Relaxed structures from a DFT study of randomly placed Mo atoms on Ta sites in TaC (Fm-3m); 12.0 per 100 lattice sites, or 24% of the Ta sites

They can include metastable forms, forms that only their symmetry keeps from distorting, and reference structures, such as a clean host or a free molecule. Many lattices were held, and may come from another functional. Learned potentials proposed many of the starting structures, and made any amorphous part.

A periodic cell (104 C, 25 Mo and 79 Ta atoms), relaxed in PBEsol with the lattice free:
208
Lattice="6.6466 -8.8629 6.6347 -11.0461 -6.6234 -0.0001 4.4311 -6.6445 -11.0542" pbc="T T T"
C -2.194 -13.278 -8.853
C 0.018 -11.051 -8.863
Ta 2.2 -6.64 -8.864
C -4.407 -15.469 -8.834
Ta -4.377 -13.251 -8.846
Ta -0.009 -13.259 -8.846
C -4.414 -11.058 -8.849
Ta -2.191 -11.065 -8.802
Ta 2.205 -11.066 -8.815
Ta 0.021 -8.865 -8.809
C 2.229 -8.857 -8.827
Ta 4.45 -8.875 -8.828
C -2.191 -8.833 -8.838
C 4.435 -6.656 -8.84
C -2.194 -15.451 -6.678
C 6.641 -11.061 -6.659
C 0.022 -17.705 -6.631
Ta -4.341 -15.517 -6.592
Ta -0.04 -15.534 -6.616
C 2.217 -15.489 -6.622
C -4.409 -13.292 -6.647
C 0.005 -13.269 -6.634
Ta 2.227 -13.298 -6.648
C 4.456 -13.286 -6.619
Ta -2.214 -13.216 -6.597
Ta 6.689 -13.229 -6.566
C -6.64 -11.053 -6.627
Mo -4.421 -11.088 -6.598
C -2.15 -11.059 -6.648
C 2.281 -11.079 -6.622
Ta 4.436 -11.085 -6.605
Mo 0.165 -10.995 -6.637
Ta -2.243 -8.9 -6.605
Mo 2.165 -8.881 -6.569
C 4.435 -8.856 -6.637
C -4.397 -8.817 -6.621
C -0.015 -8.83 -6.632
C 2.217 -6.655 -6.649
Ta 0.007 -6.627 -6.592
Ta 4.437 -6.63 -6.615
Ta 2.183 -4.414 -6.604
Mo -2.223 -17.618 -6.484
Ta 2.302 -19.928 -4.46
Mo -2.235 -15.614 -4.492
C 2.164 -13.262 -4.45
Mo -2.287 -11.059 -4.501
Ta 0.035 -8.856 -4.461
Mo 2.259 -6.729 -4.454
Mo -2.304 -6.519 -4.507
C 0.027 -19.934 -4.414
C -2.169 -17.816 -4.387
Ta -0.013 -17.709 -4.414
C 2.217 -17.701 -4.411
Ta 4.473 -17.703 -4.43
C 6.67 -17.686 -4.413
C 8.901 -15.558 -4.411
C 0.012 -15.495 -4.413
Ta 2.25 -15.453 -4.414
C 4.481 -15.505 -4.4
C -4.434 -15.442 -4.428
Mo 6.735 -15.409 -4.377
Mo 8.792 -13.463 -4.364
C -2.186 -13.317 -4.415
Ta -0.003 -13.257 -4.442
Mo 4.284 -13.327 -4.393
Ta -4.372 -13.246 -4.444
C 6.586 -13.2 -4.433
Ta -6.605 -11.053 -4.441
C -4.433 -11.053 -4.397
C -0.01 -11.06 -4.421
Ta 2.224 -11.096 -4.419
C 4.48 -11.085 -4.415
Mo 6.784 -10.94 -4.417
Ta -4.406 -8.865 -4.448
C 2.215 -8.908 -4.397
C -6.625 -8.842 -4.41
C -2.187 -8.814 -4.425
Ta 4.376 -8.833 -4.442
C -4.431 -6.628 -4.43
C -0.015 -6.638 -4.425
C 4.454 -6.64 -4.416
Ta -0.021 -4.437 -4.408
C 2.216 -4.439 -4.407
Mo 6.754 -13.359 -2.376
Ta -4.381 -15.494 -2.251
Mo 2.261 -13.329 -2.294
Ta 0.023 -19.932 -2.21
Ta -2.199 -17.714 -2.22
C 0.031 -17.699 -2.206
Ta 2.252 -17.726 -2.174
C -2.173 -15.496 -2.227
Ta 0.038 -15.46 -2.188
C 2.251 -15.504 -2.202
C 6.661 -15.518 -2.19
Ta 4.462 -15.43 -2.23
C -4.398 -13.27 -2.216
Ta -2.183 -13.271 -2.214
C 0.043 -13.279 -2.215
C 4.488 -13.286 -2.162
C 8.883 -13.302 -2.191
C -6.621 -11.065 -2.21
C -2.187 -11.069 -2.234
Ta 0.031 -11.083 -2.186
C 2.247 -11.085 -2.22
Ta 4.455 -11.142 -2.243
C 6.656 -11.101 -2.219
Ta -4.406 -11.035 -2.183
Ta -2.213 -8.855 -2.241
C 0.001 -8.861 -2.233
C 4.446 -8.864 -2.218
C -8.791 -8.844 -2.201
C -4.39 -8.835 -2.229
Ta 2.229 -8.832 -2.209
Ta 0.026 -6.659 -2.237
C -6.629 -6.631 -2.224
Ta -4.436 -6.645 -2.189
C -2.204 -6.634 -2.234
C 2.222 -6.636 -2.209
Ta 4.409 -6.641 -2.22
Ta -2.178 -4.419 -2.227
C 0.013 -4.433 -2.21
Ta 2.21 -4.404 -2.208
Mo 0.025 -2.197 -2.225
Mo -6.531 -8.912 -2.13
Mo -6.637 -6.483 -0.068
C -2.177 -17.706 -0.013
Ta 0.078 -17.712 -0.007
C -4.394 -15.493 -0.012
Ta -2.195 -15.495 0.018
C 0.052 -15.489 0.004
C 4.455 -15.517 -0.023
Mo 2.304 -15.339 -0.008
Ta -4.401 -13.259 0.012
C -2.222 -13.278 -0.006
Mo -0.083 -13.292 -0.037
C 2.238 -13.273 -0.021
C 6.659 -13.304 -0.024
Mo -6.624 -11.104 -0.011
C -4.406 -11.052 -0.007
Ta -2.168 -11.059 0.009
C 0.019 -11.071 -0.002
Ta 2.227 -11.127 -0.032
C 4.432 -11.087 -0.008
Ta 6.624 -11.1 0.01
Mo -8.932 -8.883 0.016
C -2.208 -8.852 -0.007
C 2.227 -8.863 -0.001
C -6.665 -8.814 -0.013
Ta -4.43 -8.846 -0.02
Ta 0.014 -8.845 0.007
Ta 4.44 -8.843 0.005
C 4.439 -6.658 0.002
C -8.823 -6.649 -0.008
C -4.415 -6.635 -0.005
Ta -2.188 -6.649 0.026
C 0.012 -6.63 -0.005
Ta 2.23 -6.636 0.026
Ta -4.462 -4.439 -0.041
C -2.208 -4.417 -0.011
Ta 0.03 -4.399 0.005
C 2.235 -4.43 -0.041
Ta -2.203 -2.201 -0.031
C -0.027 -2.222 -0.001
Ta 0.028 -0.047 -0.016
Mo 4.508 -13.343 0.131
C -6.623 -4.354 0.058
Ta -6.659 -8.87 2.129
Mo 2.261 -4.374 2.069
Ta -2.196 -17.666 2.202
Ta -4.397 -15.498 2.231
C -2.174 -15.488 2.225
Ta 0.033 -15.476 2.2
C -4.414 -13.274 2.225
Ta -2.173 -13.293 2.213
C 0.032 -13.275 2.24
Ta 2.224 -13.27 2.23
C 4.429 -13.249 2.25
C -6.628 -11.053 2.247
Ta -4.448 -11.056 2.187
C -2.214 -11.072 2.211
Ta 0.017 -11.084 2.188
C 2.227 -11.074 2.203
Ta 4.452 -11.075 2.232
C 6.651 -11.085 2.207
C 0.015 -8.858 2.236
Ta 2.204 -8.89 2.216
C 4.429 -8.865 2.241
C -4.427 -8.837 2.208
Ta -2.181 -8.846 2.213
C -2.21 -6.633 2.221
Ta 0.034 -6.624 2.194
C 2.221 -6.635 2.237
Ta 4.399 -6.617 2.2
C 0.019 -4.424 2.215
C -4.401 -15.47 4.426
Ta -2.171 -15.531 4.436
Ta -4.462 -13.252 4.441
C -2.202 -13.287 4.421
C 2.24 -13.304 4.418
Ta -2.149 -11.059 4.415
C -0.008 -11.05 4.409
Mo 2.107 -11.129 4.427
C 4.402 -11.071 4.421
C 2.23 -8.846 4.447
Mo 0.045 -13.25 4.535
Ta 4.412 -8.882 4.46
Ta 0.051 -8.81 4.471
C 4.422 -6.624 4.452

A periodic cell (104 C, 25 Mo and 79 Ta atoms), relaxed in PBEsol with the lattice free:
208
Lattice="-11.0446 -0.0049 -6.6299 -4.4293 8.8576 8.8655 4.4251 8.8354 -8.8453" pbc="T T T"
Mo -4.481 8.722 -13.403
C -6.635 8.873 -13.232
C -8.829 4.424 -11.051
Ta -8.795 6.662 -11.077
C -4.423 8.818 -11.117
C -0.01 8.836 -11.05
C -6.601 6.62 -11.032
Ta -4.392 6.621 -11.015
Ta -6.6 8.837 -11.038
Ta -2.252 8.84 -11.02
Mo -4.422 10.986 -10.997
C -6.637 11.051 -11.036
Ta -8.84 4.41 -8.869
Mo -2.293 6.561 -8.928
Mo -4.423 8.983 -8.902
C -6.634 13.267 -8.88
C -6.605 4.417 -8.831
C -8.816 6.622 -8.834
Ta -6.552 6.624 -8.811
C -4.401 6.696 -8.782
Ta -8.835 8.838 -8.84
C -6.622 8.845 -8.845
Ta -0.057 8.809 -8.841
C 2.24 8.836 -8.837
C -2.23 8.852 -8.835
C -8.826 11.065 -8.838
Ta -6.618 11.059 -8.819
C -4.353 11.078 -8.813
Mo -2.08 11.151 -8.759
Ta -8.805 13.275 -8.778
C -8.83 4.398 -6.651
C -4.422 4.399 -6.671
C -2.203 6.623 -6.655
Mo -0.025 11.122 -6.742
Ta -2.179 13.228 -6.666
Ta -8.847 2.214 -6.591
C -6.622 2.215 -6.627
Ta -6.61 4.433 -6.592
Ta -2.241 4.445 -6.637
Ta -11.03 4.466 -6.563
C -11.024 6.629 -6.648
Ta -8.876 6.611 -6.595
C -6.622 6.631 -6.625
Ta 0.003 6.61 -6.62
C 2.193 6.63 -6.648
C -8.832 8.839 -6.614
Ta -6.563 8.821 -6.627
C -4.408 8.807 -6.622
Ta -2.261 8.805 -6.64
Ta 2.2 8.846 -6.632
C -0.011 8.86 -6.631
Ta -8.818 11.047 -6.636
C -6.622 11.018 -6.617
C -2.217 11.02 -6.601
C -11.037 11.053 -6.598
Ta -4.444 11.062 -6.623
C 2.205 11.057 -6.632
Mo -6.585 13.216 -6.649
C -8.839 13.305 -6.605
C -4.377 13.267 -6.625
C -11.026 15.469 -6.627
C -6.645 15.461 -6.608
Mo -8.843 15.578 -6.595
Mo -4.378 6.528 -6.53
Mo -10.945 17.588 -6.5
Ta -10.973 2.222 -4.405
C -8.832 2.207 -4.39
Ta -6.677 2.212 -4.412
C -4.435 2.226 -4.412
C -11.124 4.373 -4.41
C -6.621 4.414 -4.403
C -2.175 4.394 -4.434
Ta 0.013 4.423 -4.435
Mo -8.882 4.531 -4.446
Mo -4.322 4.475 -4.449
Mo -10.99 6.503 -4.449
Mo -2.339 6.542 -4.449
Ta -6.586 6.611 -4.422
C -0.028 6.629 -4.42
C -8.81 6.671 -4.402
C -4.438 6.7 -4.405
C -11.049 8.807 -4.404
Ta -8.868 8.848 -4.391
C -6.64 8.837 -4.409
C -2.225 8.81 -4.426
Ta -0.002 8.837 -4.422
C 2.214 8.85 -4.426
Ta -11.069 11.047 -4.37
C -8.838 11.059 -4.407
Ta -6.615 11.058 -4.435
C -4.408 11.101 -4.421
Ta -2.198 11.061 -4.389
C -0.005 11.061 -4.441
Ta 2.178 11.063 -4.416
C -11.043 13.292 -4.412
Ta -8.835 13.269 -4.418
C -6.636 13.274 -4.401
Ta -4.435 13.271 -4.406
C -2.213 13.265 -4.414
C -8.874 15.464 -4.396
Ta -6.647 15.493 -4.433
C -4.427 15.465 -4.401
Mo -11.1 15.579 -4.375
Mo -4.433 8.971 -4.305
Ta -0.012 13.279 -4.34
Ta -11.02 4.421 -2.269
Ta -0.026 6.632 -2.252
Mo -0.038 15.427 -2.29
C -6.638 2.203 -2.171
Ta -4.427 2.226 -2.217
C -2.205 2.2 -2.212
Ta 0.025 2.204 -2.226
C -8.839 4.416 -2.216
Ta -6.646 4.395 -2.221
C -4.433 4.424 -2.181
Ta -2.227 4.441 -2.247
C -0.004 4.41 -2.197
Ta -8.868 6.645 -2.219
C -6.629 6.623 -2.21
Ta -4.4 6.609 -2.199
C -2.213 6.627 -2.191
C -11.051 6.657 -2.215
C -4.414 8.83 -2.16
Ta -2.228 8.796 -2.231
C -0.006 8.847 -2.192
Mo -11.102 8.942 -2.195
C -8.843 8.859 -2.188
Ta -6.59 8.862 -2.198
Mo -13.212 11.037 -2.19
Ta -4.443 11.046 -2.205
C -11.012 11.096 -2.188
Ta -8.794 11.08 -2.153
C -6.629 11.073 -2.204
C -2.22 11.055 -2.21
Ta -0.002 11.05 -2.174
C 0.042 13.248 -2.186
Ta -11.047 13.27 -2.182
C -8.844 13.285 -2.219
C -4.416 13.264 -2.192
Mo -2.139 13.324 -2.173
C -6.635 15.491 -2.229
Ta -4.461 15.476 -2.167
C -2.236 15.489 -2.175
Ta -6.661 13.294 -2.129
Mo -8.777 13.348 -0.06
C -4.384 2.158 -0.032
Ta -2.206 2.207 0.008
C -0.011 2.204 0.002
Ta -8.891 4.4 0.015
C -2.221 4.416 -0.027
C -6.639 4.459 -0.009
C -13.28 6.642 0.011
C -8.855 6.624 -0.005
C -4.391 6.592 0.013
Ta -6.641 6.652 0.002
Ta -13.26 8.845 0
C -11.051 8.844 0.022
Ta -8.846 8.844 0.006
C -6.638 8.798 0.012
C -2.221 8.835 0.022
Ta -0.032 8.812 0.022
Ta -4.422 8.866 0.011
Mo -6.624 10.925 0.019
C -13.255 11.055 0.044
Ta -11.074 11.051 -0.011
C -8.843 11.091 0.028
C -4.41 11.067 0.017
Ta -2.198 11.092 -0.037
C -6.612 13.216 0.043
Ta -4.423 13.29 0.014
C -2.22 13.28 0.042
Ta -0.033 13.297 -0.015
C -4.424 15.489 0.03
Ta -2.169 15.48 0.021
Mo -4.425 4.296 0.097
Ta -11.059 6.637 0.063
Mo -2.126 6.585 0.134
Mo -2.382 4.397 2.124
Ta -8.854 6.646 2.216
C -6.64 6.629 2.237
Ta -4.435 6.645 2.213
C -2.184 6.63 2.236
C -4.413 8.842 2.216
C -13.241 8.887 2.19
Ta -11.049 8.864 2.245
C -8.858 8.867 2.226
Ta -6.651 8.869 2.216
Ta -8.826 11.08 2.226
C -6.626 11.079 2.228
Ta -4.419 11.057 2.241
C -2.216 11.06 2.21
C -4.437 13.267 2.223
C -4.466 4.446 2.263
Ta -2.18 8.894 2.263
Ta -2.197 13.248 2.268
C -2.216 4.436 4.417
C -4.419 6.638 4.402
Ta -2.203 6.61 4.395
Ta -4.441 8.839 4.432
C -11.086 8.863 4.45
C -6.628 8.855 4.444
Ta -6.661 11.067 4.447
C -4.422 11.057 4.443
Ta -6.617 6.629 4.483
Ta -8.822 8.827 4.451
C -2.238 8.834 4.452
Ta -6.622 8.835 6.668
C -4.422 8.831 6.685

A periodic cell (104 C, 25 Mo and 79 Ta atoms), relaxed in PBEsol with the lattice free:
208
Lattice="0.0002 -8.828 8.831 -4.4326 8.854 8.8567 -13.2726 -2.207 -2.208" pbc="T T T"
C -13.262 -2.203 0.001
Ta -11.056 -2.195 -0.002
C -8.852 -2.226 -0.019
C -11.064 -0.001 0.021
Ta -0.01 0.002 0.001
Mo -6.671 -2.218 0.082
Mo -8.763 -2.176 2.131
C -13.257 -4.404 2.223
Ta -11.033 -4.429 2.184
C -8.855 -4.363 2.223
Ta -6.686 -4.376 2.165
Ta -13.298 -2.187 2.208
C -11.041 -2.2 2.223
C -6.608 -2.188 2.248
Ta -4.427 -2.217 2.186
C -2.223 -2.199 2.217
C -13.268 0.017 2.222
Ta -11.006 0.016 2.227
C -8.836 -0.017 2.165
Ta -6.662 0.011 2.208
C -4.44 0.02 2.216
Ta -2.221 0.043 2.222
Ta -13.277 2.211 2.233
C -6.637 2.215 2.216
Mo -8.914 2.142 2.265
Mo -8.861 0.025 4.306
Ta -13.247 -8.824 4.44
C -13.284 -6.625 4.414
Ta -11.084 -6.629 4.433
C -8.854 -6.626 4.41
Ta -6.636 -6.591 4.427
C -11.056 -4.403 4.411
Ta -8.83 -4.429 4.434
C -6.634 -4.404 4.402
Ta -4.436 -4.43 4.435
C -2.22 -4.42 4.433
C -13.278 -2.199 4.439
Ta -11.045 -2.171 4.427
C -8.846 -2.195 4.411
C -4.435 -2.197 4.43
Ta -2.208 -2.205 4.424
C -11.057 0.021 4.446
C -6.648 0.012 4.446
C -2.229 0.012 4.425
Ta -15.485 2.215 4.443
C -13.275 2.233 4.411
Ta -11.056 2.207 4.426
C -8.851 2.229 4.432
Ta -6.641 2.191 4.425
C -4.446 2.228 4.411
Ta -2.251 2.21 4.422
C -11.071 4.412 4.434
Ta -4.422 4.407 4.419
Ta -13.271 -4.429 4.452
Ta -6.657 -2.186 4.457
Ta -13.246 0.028 4.478
Ta -4.434 0.04 4.462
C -15.484 4.426 4.452
C -13.306 -8.835 6.612
C -8.843 -8.848 6.628
Mo -11.094 -8.742 6.637
Mo -13.156 -6.664 6.635
C -6.672 -6.663 6.627
C -11.014 -6.573 6.627
Ta -8.84 -6.625 6.613
C -2.243 -6.626 6.631
Mo -4.531 -6.51 6.578
Mo -6.581 -4.497 6.632
C -13.287 -4.418 6.648
Ta -11.061 -4.397 6.641
C -8.834 -4.397 6.626
C -11.065 -2.231 6.599
C -6.648 -2.194 6.623
C -2.21 -2.201 6.622
Ta -8.876 -2.144 6.64
C -8.832 0.014 6.601
C -4.391 -0.039 6.643
Ta -2.21 0.005 6.632
Mo -4.5 2.125 6.623
C -15.503 2.206 6.648
Mo -13.277 2.225 6.562
C -11.062 2.203 6.641
Ta -8.866 2.176 6.628
C -6.67 2.25 6.633
C -2.222 2.218 6.642
C -13.275 4.43 6.647
C -8.873 4.423 6.639
Ta -6.643 4.441 6.627
C -4.424 4.417 6.631
Ta -11.096 4.476 6.645
C -6.643 6.607 6.645
C -4.402 -4.382 6.668
Ta -2.198 -4.388 6.679
C -15.479 -2.203 6.674
Ta -13.259 -2.196 6.668
Ta -4.423 -2.219 6.666
Mo -11.127 -0.079 6.691
Ta -15.505 0.019 6.671
C -13.301 0.009 6.658
Mo -6.532 0.107 6.71
Ta -15.46 4.389 6.662
Ta -13.258 6.63 6.664
C -11.065 6.647 6.65
Ta -8.872 6.634 6.653
Mo -10.967 -2.148 8.724
Ta -13.267 -8.815 8.787
Ta -8.844 -8.807 8.834
C -6.636 -8.816 8.835
Ta -4.426 -8.842 8.812
C -2.219 -8.81 8.832
C -13.276 -6.598 8.847
Ta -11.059 -6.65 8.818
C -8.837 -6.61 8.836
Ta -6.6 -6.586 8.832
C -4.433 -6.63 8.81
Ta -2.279 -6.6 8.832
C -15.472 -4.418 8.84
C -11.06 -4.398 8.849
Ta -8.861 -4.39 8.834
C -6.638 -4.411 8.848
C -2.176 -4.41 8.841
Ta -6.627 -2.209 8.821
Mo -2.285 -2.227 8.787
Ta -13.248 -0.001 8.848
Ta -8.878 -0.019 8.845
Ta -4.42 0.046 8.826
C -13.29 2.194 8.83
C -8.865 2.216 8.839
Ta -6.606 2.204 8.826
C -15.493 4.449 8.849
C -11.072 4.423 8.845
C -6.647 4.424 8.849
Ta -8.843 4.462 8.847
C -4.424 6.649 8.841
C -8.862 6.66 8.839
Ta -13.299 -4.37 8.851
Mo -4.438 -4.449 8.921
Mo -15.453 -2.267 8.941
C -13.235 -2.187 8.856
C -8.816 -2.199 8.854
C -4.45 -2.204 8.856
C -15.492 0.009 8.857
C -11.063 0.037 8.867
C -6.649 0.006 8.872
Ta -11.134 2.241 8.852
C -4.417 2.215 8.861
Ta -15.444 2.255 8.854
Mo -13.28 4.351 8.911
Ta -4.453 4.415 8.865
Ta -6.634 6.662 8.855
C -15.486 -6.585 11.046
C -11.081 -6.596 11.037
Mo -4.354 -6.551 11.019
C -2.183 -6.591 11.044
C -13.261 -4.402 11.042
C -8.852 -4.427 11.042
Ta -2.229 -4.396 11.004
Mo -13.427 -2.259 10.996
C -11.135 -2.196 10.996
Ta -15.492 0.045 11.015
Ta -6.665 0.012 11.043
C -4.413 0.024 11.047
Ta -6.654 -4.407 11.06
C -4.433 -4.37 11.064
Mo -15.468 -4.311 11.098
Ta -11.029 -4.35 11.057
Mo -8.887 -2.163 11.103
C -6.63 -2.197 11.05
Ta -4.364 -2.177 11.053
C -15.54 -2.146 11.077
Ta -11.072 -0.058 11.079
C -13.284 0.016 11.057
C -8.864 0.026 11.058
C -15.494 2.226 11.069
C -11.062 2.234 11.06
Ta -8.869 2.236 11.058
C -6.678 2.22 11.052
Mo -13.249 2.301 11.07
Mo -4.5 2.261 11.13
C -8.869 4.443 11.073
Ta -6.621 4.404 11.065
C -4.408 4.448 11.058
Ta -4.45 6.644 11.059
Ta -13.28 -4.384 13.218
Ta -8.869 -4.364 13.249
C -6.647 -4.407 13.249
Mo -10.991 -2.217 13.186
Ta -4.455 4.432 13.236
Ta -15.482 -2.187 13.262
C -13.267 -2.186 13.26
C -8.836 -2.182 13.278
Ta -6.665 -2.172 13.265
C -4.44 -2.184 13.261
C -15.489 0.025 13.262
Ta -13.293 0.019 13.254
C -11.073 0.023 13.253
Ta -8.854 0.013 13.282
C -6.636 0.027 13.251
Ta -4.43 0.039 13.254
C -8.86 2.219 13.274
Ta -6.649 2.228 13.298
C -4.44 2.23 13.303
C -15.49 -2.173 15.464
Ta -4.422 -2.145 15.461
Ta -11.049 -0.012 15.459
Mo -6.654 -0.047 15.47
C -4.423 0.036 15.477
C -8.858 0.055 15.476

A periodic cell (104 C, 25 Mo and 79 Ta atoms), relaxed in PBEsol with the lattice free:
208
Lattice="0.004 -8.829 8.8344 -4.4334 8.8562 8.8595 -13.2692 -2.2031 -2.2103" pbc="T T T"
C -8.867 -2.174 -0.052
C -13.26 -2.198 0
Ta -11.068 -2.19 -0.008
C -11.067 0.007 0.021
C -6.632 -0.002 0.004
Ta -0.02 0 -0.001
Mo -6.706 -2.282 0.079
Mo -8.764 -2.295 2.059
C -13.25 -4.402 2.223
Ta -11.03 -4.424 2.183
C -8.849 -4.431 2.222
Ta -6.676 -4.382 2.167
Ta -13.293 -2.185 2.207
C -11.034 -2.202 2.219
C -6.613 -2.191 2.241
Ta -4.425 -2.21 2.189
C -2.226 -2.197 2.217
C -8.838 -0.078 2.182
C -13.265 0.019 2.224
Ta -10.994 0.023 2.226
Ta -6.675 0.021 2.204
C -4.44 0.022 2.217
Ta -2.217 0.042 2.225
Ta -13.267 2.216 2.228
C -6.639 2.215 2.217
Mo -8.912 2.134 2.268
Mo -8.853 0.066 4.301
Ta -13.242 -8.823 4.445
C -13.279 -6.622 4.418
Ta -11.079 -6.625 4.434
C -8.849 -6.626 4.438
Ta -6.628 -6.596 4.431
C -11.049 -4.401 4.41
C -6.63 -4.405 4.392
Ta -4.438 -4.426 4.438
C -2.22 -4.418 4.435
C -13.275 -2.194 4.436
Ta -11.033 -2.173 4.426
C -8.843 -2.194 4.393
C -4.435 -2.196 4.427
Ta -2.207 -2.202 4.426
C -11.05 0.026 4.447
C -6.648 0.014 4.448
C -2.23 0.014 4.426
Ta -15.476 2.22 4.446
C -13.27 2.239 4.4
Ta -11.058 2.212 4.423
C -8.85 2.24 4.435
Ta -6.638 2.193 4.426
C -4.443 2.229 4.414
Ta -2.252 2.209 4.431
C -15.484 4.432 4.446
C -11.068 4.421 4.434
Ta -4.422 4.41 4.418
Ta -13.266 -4.426 4.451
Ta -8.819 -4.437 4.453
Ta -6.664 -2.186 4.453
Ta -13.24 0.039 4.482
Ta -4.437 0.037 4.464
C -13.299 -8.831 6.614
C -8.837 -8.842 6.628
Mo -11.088 -8.74 6.64
Mo -13.152 -6.653 6.647
C -6.664 -6.661 6.633
C -11.012 -6.573 6.633
Ta -8.839 -6.622 6.603
C -2.239 -6.627 6.633
Mo -4.52 -6.502 6.585
Mo -6.598 -4.498 6.61
C -13.281 -4.41 6.647
Ta -11.05 -4.397 6.643
C -8.833 -4.388 6.638
C -11.055 -2.228 6.595
C -6.646 -2.191 6.621
C -2.21 -2.2 6.624
Ta -8.867 -2.139 6.642
C -8.834 0.017 6.61
C -4.391 -0.039 6.643
Ta -2.212 0.008 6.633
Mo -4.5 2.13 6.629
C -15.496 2.217 6.648
Mo -13.273 2.211 6.551
C -11.061 2.207 6.641
Ta -8.863 2.18 6.637
C -2.221 2.218 6.645
C -6.67 2.253 6.635
C -13.272 4.427 6.641
C -8.87 4.427 6.638
Ta -6.644 4.445 6.629
C -4.422 4.419 6.633
Ta -11.094 4.482 6.645
C -6.644 6.611 6.646
C -4.408 -4.383 6.678
Ta -2.197 -4.387 6.679
C -15.476 -2.204 6.675
Ta -13.255 -2.189 6.662
Ta -4.425 -2.227 6.661
Mo -11.13 -0.076 6.695
Ta -15.497 0.032 6.666
C -13.297 0.012 6.662
Mo -6.531 0.108 6.716
Ta -15.456 4.397 6.666
Ta -13.255 6.638 6.656
Ta -8.87 6.639 6.652
Mo -10.968 -2.13 8.719
Ta -13.262 -8.805 8.788
Ta -4.409 -8.832 8.812
C -2.215 -8.809 8.838
Ta -11.049 -6.643 8.828
C -8.828 -6.612 8.841
Ta -6.595 -6.575 8.839
C -4.429 -6.619 8.814
Ta -2.275 -6.603 8.834
C -15.468 -4.407 8.833
Ta -8.853 -4.395 8.842
C -6.621 -4.408 8.844
C -2.165 -4.42 8.844
Mo -2.292 -2.261 8.785
Ta -6.621 -2.207 8.824
Ta -8.879 -0.014 8.849
Ta -4.418 0.049 8.824
C -13.287 2.242 8.85
Ta -11.132 2.244 8.848
C -8.858 2.22 8.843
Ta -6.601 2.207 8.827
C -11.054 4.408 8.844
Ta -8.833 4.462 8.849
C -4.42 6.65 8.843
C -8.88 6.667 8.843
Ta -8.843 -8.799 8.858
C -13.27 -6.592 8.852
Ta -13.297 -4.367 8.851
C -11.055 -4.388 8.851
C -13.23 -2.189 8.851
C -8.814 -2.199 8.859
C -4.448 -2.199 8.858
C -15.478 0.017 8.857
Ta -13.246 -0.019 8.851
C -11.066 0.049 8.87
C -6.648 0.009 8.875
C -4.412 2.216 8.869
Ta -15.442 2.254 8.852
C -6.644 4.43 8.852
Ta -4.452 4.419 8.867
C -15.477 4.452 8.852
Mo -13.239 4.52 8.882
Ta -6.629 6.671 8.856
Mo -4.411 -4.434 8.955
Mo -15.449 -2.252 8.954
C -15.477 -6.581 11.05
C -11.071 -6.592 11.044
Mo -4.358 -6.558 11.017
C -13.256 -4.391 11.045
C -8.846 -4.417 11.044
Ta -2.231 -4.396 11.011
Mo -13.424 -2.242 10.991
C -11.132 -2.196 10.997
Ta -15.494 0.045 11.021
Ta -6.665 0.01 11.042
C -2.183 -6.591 11.053
Ta -6.645 -4.41 11.064
C -4.429 -4.369 11.081
Mo -15.462 -4.301 11.085
Ta -11.024 -4.345 11.058
C -6.629 -2.2 11.052
Ta -4.361 -2.172 11.061
C -15.539 -2.14 11.085
Mo -8.885 -2.135 11.107
Ta -11.064 -0.058 11.086
C -13.28 0.014 11.054
C -8.861 0.037 11.064
C -4.414 0.029 11.052
C -15.49 2.228 11.071
C -11.059 2.229 11.064
Ta -8.866 2.231 11.058
C -6.667 2.225 11.057
Mo -13.247 2.266 11.148
Mo -4.477 2.28 11.141
C -8.864 4.444 11.076
Ta -6.618 4.413 11.069
C -4.409 4.455 11.062
Ta -4.459 6.638 11.061
Ta -13.277 -4.384 13.225
Ta -8.862 -4.373 13.249
Mo -10.976 -2.207 13.193
Ta -13.29 0.032 13.246
Ta -4.456 4.434 13.24
C -6.641 -4.406 13.255
Ta -15.478 -2.18 13.264
C -13.262 -2.18 13.262
C -8.829 -2.185 13.28
Ta -6.666 -2.169 13.266
C -4.439 -2.182 13.265
C -15.485 0.03 13.268
C -11.067 0.027 13.259
Ta -8.851 0.012 13.286
C -6.633 0.031 13.255
Ta -4.431 0.041 13.263
C -8.857 2.221 13.28
Ta -6.648 2.233 13.304
C -4.441 2.233 13.312
C -15.486 -2.167 15.465
C -11.059 -2.174 15.486
Ta -4.418 -2.145 15.467
Ta -11.045 -0.004 15.466
Mo -6.651 -0.045 15.479
C -4.421 0.036 15.484
C -8.854 0.058 15.48
